DFT results

Zr₃Al₃C₅ (P6̄m2), element: Al / r²SCAN / Al EFG V_zz 7.36 10²¹ V/m² / Al quadrupolar asymmetry parameter η_Q 0.00 / ²⁷Al nuclear quadrupole coupling constant C_Q 26.09 MHz / highest ²⁷Al NQR frequency 7.83 MHz
Ruddlesden-Popper SrLa2Al2O7 (I4/mmm), element: Al / r²SCAN / Al EFG V_zz 1.42 10²¹ V/m² / Al quadrupolar asymmetry parameter η_Q 0.00 / ²⁷Al nuclear quadrupole coupling constant C_Q 5.03 MHz / highest ²⁷Al NQR frequency 1.51 MHz